K2IrO4 (C2/m), (001) surface, 11.6 Å film; r2SCAN+D3(BJ); calculated band gap: 0.00 eV
Hf2PdNiSi2 (R3m); HISS; calculated band gap: 0.76 eV
Ru2Ni2Cu3 (R3m), (11-20) surface, 6.4 Å film; DFT-HSE06; calculated band gap: 0.00 eV
Ta₃Au (#123); DFT-HSE06; calculated band gap: 0.00 eV [measured: Ta3Au (A15, Pm-3n): band gap 0 eV (a metal, no gap)]
Ti7Nb3 (C2/m), (010) surface, 9.2 Å film; HSEsol; calculated band gap: 0.00 eV [measured: bulk Ti7Nb3 (phase not stated): band gap 0 eV (a metal, no gap)]
SrCuBi (P63/mmc); HSE12; calculated band gap: 0.48 eV
V₄Ni₂P₃, (010) film, ~10 Å slab cut parallel to {10-10} of the hexagonal parent structure, with Ta occupying the outermost V sites; HSEsol; calculated band gap: 0.00 eV
RhPd(10-11) (#164), thickness t = 9.1 Å; DFT-PBEsol; calculated band gap: 0.00 eV